DFT results

amorphous SiO₂ surface model (OH coverage = 4.1 nm⁻²), band of the O-H stretch of hydrogen-bonded OH bonded to Si (the lower in wavenumber of 2 such; one mode per cell) at the reacting site after the step O-SiHCl2* + H2O → O-SiHCl(OH)* + HCl (earlier: SiHCl3 binds at O-H and loses Cl as HCl), computational cell 1.5 nm² in area | rev-vdW-DF2 (remark: one small patch, and a learned potential made the glass; the product may have lower forms) | mean length of the stretching bonds 1.005 Å
bare buckled-dimer Si(100)-p(2×2) surface, band of the C-H stretch of CH2 bonded to C and N (mixed with the symmetric C-H stretch of CH3 bonded to N; the lower in wavenumber of 2 such; 2 modes per cell) at the reacting site after the step Hf(NEtMe)4 → Hf(NEtMe)3* + NEtMe*, computational cell 1.2 nm² in area | r2SCAN+rVV10 (remark: the product may have lower forms) | mean length of the stretching bonds 1.105 Å | Cartesian force constant between the bond's two atoms (along the bond) 26.4 eV/Å² | share of the named motion in the band 77 %